Calculations on Ag2 Au3 Ga2 [C2/m, #12] with r2SCAN meta-GGA yield a volume of 17.4 Å3/atom.

Calculations on Ca1 Ge2 Ni1 Pt1 [I-4m2, #119] with r2SCAN meta-GGA yield a volume of 17.7 Å3/atom.